{"formula": "a-HfO2 with a surface OH coverage of 6.7 per nm²", "case": "reaction C4H9S* + H* → BuSH at a full inhibitor layer of butanethiol (bound by BuSH + OH* → C4H9S* + H2O; 3.3 per nm²), 1.19 nm² of surface per supercell", "xc": "transition-state theory on rev-vdW-DF2//r2SCAN+rVV10", "remark": "r2SCAN+rVV10 missed its lab check on layers' densities and losses; one patch of a glass that a learned potential made", "Arrhenius activation energy in the forward direction at 250 °C [eV]": 0.77, "250 °C rate constant in the forward direction, as log10(k/s⁻¹)": 5.3, "log10(k_rev/s⁻¹) at 250 °C": 12.7, "Arrhenius-form activation energy for release of the gaseous product from the surface at 250 °C [eV]": 1.25, "log10 of the desorption rate constant of the gaseous product in s⁻¹ at 250 °C": 5.7}
{"formula": "a-SiO2 with a surface OH coverage of 4.1 per nm²", "case": "reaction C3H9OSi* + H* → C3H10OSi at a full inhibitor layer of (diethylamino)trimethylsilane (bound by SiMe3(NEt2) + H* → SiC3H9* + C4H11N; 2.8 per nm²), 1.45 nm² of surface per supercell", "xc": "transition-state theory on ωB97M-V//r2SCAN+rVV10", "remark": "r2SCAN+rVV10 missed its lab check on layers' densities and losses; a lower path may exist; an unconfirmed saddle; one patch of a glass that a learned potential made; the slab has a lower form; with estimated vibrations", "Arrhenius activation energy in the forward direction at 250 °C [eV]": 1.57, "250 °C rate constant in the forward direction, as log10(k/s⁻¹)": -1.6, "log10(k_rev/s⁻¹) at 250 °C": 10.8}